First-principles data

A surface O atom (bonded to H and Si, and to Hf of the adsorbate; level with the adsorbate-free surface's top heavy atom) beside the adsorbed product of the step O-Hf(NEt2)3* + H → O-Hf(NEt2)2* + HNEt2 (earlier: Hf(NEt2)4 binds at O-H and loses NEt2 as HNEt2) on (101) surface of α-cristobalite SiO2 with a single-silanol density of 4.9 nm⁻² (0.61 nm⁻² coverage) was studied in PBEsol ΔSCF on r²SCAN+rVV10 geometries (remark: its lab check passed, but had no case like this; the product may have lower forms), where its O 1s binding energy (referenced to the vacuum level of the adsorbate-free surface, calibrated to one measured line) equals 538.73 eV and its O 1s relative binding energy (substrate line set to zero) equals 0.79 eV.

An O atom (in C9H21O3Ti; bonded to C and Ti) of reacted Ti(OiPr)4 (split into C9H21O3Ti (on O and Zr) and C3H7O (on Zr)) on clean (-111)-oriented monoclinic ZrO2 surface (0.56 nm⁻² coverage) was studied in r²SCAN ΔSCF on r²SCAN+rVV10 geometries (remark: its lab check passed, but had no case like this; other products may be lower), where its O 1s binding energy (referenced to the vacuum level of the adsorbate-free surface, calibrated to one measured line) equals 536.50 eV, its O 1s relative binding energy (substrate line set to zero) equals 1.35 eV, its O 1s initial-state shift vs. the substrate line equals 0.81 eV and its O 1s core-level shift from the substrate line (final-state part only) equals 0.54 eV.

Within PBEsol ΔSCF on r²SCAN+rVV10 geometries, an O atom (bonded to C, and to Ru of the surface; accepting an H bond from O) of intact adsorbed 2,2,6,6-tetramethyl-3,5-heptanedione (enol) on bare Ru(0001) slab (0.63 nm⁻² coverage) (remark: its lab check passed, but had no case like this) is found to have an E_B(O 1s) (E_F = 0, calibrated to one experimental line) of 530.74 eV.

Within r²SCAN ΔSCF on r²SCAN+rVV10 geometries, a surface O atom (bonded to H and 2 Zn; 1.8 Å below the adsorbate-free surface's top heavy atom) beside reacted HCl (split into Cl (on Zn) and H (on O)) on wurtzite ZnO(10-10) fluorinated to 11.9 F/nm² (0.75 nm⁻² coverage) (remark: its lab check passed, but had no case like this; the surface is metastable, as it has a lower form; other products may be lower) is found to have an O 1s binding energy (referenced to the vacuum level of the adsorbate-free surface, calibrated to one measured line) of 539.13 eV, an O 1s relative binding energy (substrate line set to zero) of 1.96 eV, an O 1s initial-state shift vs. the substrate line of 0.77 eV and an O 1s core-level shift from the substrate line (final-state part only) of 1.19 eV.

A surface O atom (bonded to 2 H and Al; donating an H bond to F, donating an H bond to O; 0.1 Å above the adsorbate-free surface's top heavy atom) beside intact adsorbed WF6 on AlN(10-10), with one OH on each top Al and one H on each top N (coverage 1.08 per nm²) was studied in r²SCAN ΔSCF on r²SCAN+rVV10 geometries (remark: its lab check passed, but had no case like this; the surface is metastable, as it has a lower form; partly dissociated, with a bond stretched by over 18%; at best metastable, as a reacted form is lower; a bond of the surface opens), where its O 1s binding energy (referenced to the vacuum level of the adsorbate-free surface, calibrated to one measured line) equals 538.72 eV.

Within PBEsol ΔSCF on r²SCAN+rVV10 geometries, a surface O atom (bonded to 3 In, and to Ga of the adsorbate; 0.4 Å below the adsorbate-free surface's top heavy atom) beside the adsorbed product of the step O-H* + GaMe3 → O-GaMe2* + CH4 on hydroxylated (111) surface of bixbyite-type In2O3 with a bridging OH coverage of 3.4 nm⁻² (0.56 nm⁻² coverage) (remark: its lab check passed, but had no case like this; the product may have lower forms) is found to have an O 1s binding energy (referenced to the vacuum level of the adsorbate-free surface, calibrated to one measured line) of 534.37 eV and an O 1s relative binding energy (substrate line set to zero) of 0.31 eV.

Within PBEsol ΔSCF on r²SCAN+rVV10 geometries, a surface O atom (bonded to 2 H and Ta; donating an H bond to O; 2.0 Å below the adsorbate-free surface's top heavy atom) beside reacted SiH2Cl2 (split into ClH2Si (on O) and Cl (on Ta)) on am-Ta2O5 with a surface OH concentration of 4.7 per nm² (0.79 nm⁻² coverage) (remark: its lab check passed, but had no case like this; one small patch, and a learned potential made the glass; the surface is metastable, as it has a lower form; other products may be lower) is found to have an O 1s binding energy (referenced to the vacuum level of the adsorbate-free surface, calibrated to one measured line) of 538.98 eV and an O 1s relative binding energy (substrate line set to zero) of 3.64 eV.

A surface O atom (bonded to La, and to C of the adsorbate; 1.8 Å above the adsorbate-free surface's top heavy atom) beside intact adsorbed Mo(CO)6 on bare hexagonal La2O3(0001) (coverage 0.83 per nm²) was studied in HSE06 ΔSCF on r²SCAN+rVV10 geometries (remark: its lab check passed, but had no case like this; a bond of the surface opens; a little less sure, as it converged slowly), where its O 1s binding energy (referenced to the vacuum level of the adsorbate-free surface, calibrated to one measured line) equals 535.35 eV.